Simulation summary

compound	space group	case	method	remark	result
zinc-blende GaAs	F-43m	N on As's site next to Si on Ga's site, charge -1	DFT-r2SCAN	such values missed their lab check, which had only other elements; one k-point can split like atoms by about 0.3 eV	initial-state Ga 2p binding-energy shift from the perfect crystal (mean over 2 atoms 2.9 Å from the defect's centre) -0.13 eV; initial-state Ga 2p binding-energy shift from the perfect crystal (one atom 3.0 Å from the defect's centre) -0.33 eV; initial-state Ga 2p binding-energy shift from the perfect crystal (mean over 2 atoms 4.1 Å from the defect's centre) -0.45 eV; initial-state Ga 2p binding-energy shift from the perfect crystal (mean over 2 atoms 4.2 Å from the defect's centre) -0.31 eV; initial-state Ga 2p binding-energy shift from the perfect crystal (mean over 2 atoms 4.8 Å from the defect's centre) 0.08 eV; initial-state Ga 2p binding-energy shift from the perfect crystal (one atom 4.9 Å from the defect's centre) -0.47 eV
InGaZnO₄ (IGZO)	P2/m	Rh_Ga center, row-ordered Ga/Zn, charge state +2	DFT-r2SCAN	such values missed their lab check, which had only other elements	initial-state Ga 2p binding-energy shift from the perfect crystal (one atom 3.2 Å from the defect's centre) 0.95 eV; initial-state Zn 2p binding-energy shift from the perfect crystal (mean over 2 atoms 3.2 Å from the defect's centre) 0.89 eV; initial-state Ga 2p binding-energy shift from the perfect crystal (mean over 2 atoms 3.4 Å from the defect's centre) 0.92 eV; initial-state Zn 2p binding-energy shift from the perfect crystal (mean over 2 atoms 3.4 Å from the defect's centre, the lower in value of 2 sorts there) 1.04 eV; initial-state Zn 2p binding-energy shift from the perfect crystal (mean over 2 atoms 3.4 Å from the defect's centre, the higher in value of 2 sorts there) 1.19 eV; initial-state In 3d binding-energy shift from the perfect crystal (one atom 3.7 Å from the defect's centre) 0.55 eV
β-Ga2O3	C2/m	vacancy of Ga, charge -3, on the Ga site with 4 O at 1.84 to 1.87 Å	DFT-r2SCAN	such values missed their lab check, which had only other elements	initial-state Ga 2p binding-energy shift from the perfect crystal (one atom 0.0 Å from the defect's centre) -1.88 eV; initial-state Ga 2p binding-energy shift from the perfect crystal (mean over 4 atoms 2.8 Å from the defect's centre) -1.15 eV; initial-state Ga 2p binding-energy shift from the perfect crystal (mean over 3 atoms 3.4 Å from the defect's centre) -1.01 eV
GaN (gallium(III) nitride)	-	Hᵢ–Al_Ga complex, charge state -1	DFT-r2SCAN	such values missed their lab check, which had only other elements	initial-state Ga 2p binding-energy shift from the perfect crystal (mean over 2 atoms 2.3 Å from the defect's centre) -0.67 eV; initial-state Ga 2p binding-energy shift from the perfect crystal (mean over 2 atoms 2.7 Å from the defect's centre) -0.33 eV; initial-state Ga 2p binding-energy shift from the perfect crystal (mean over 2 atoms 3.4 Å from the defect's centre) -0.43 eV; initial-state Ga 2p binding-energy shift from the perfect crystal (one atom 3.5 Å from the defect's centre) -0.33 eV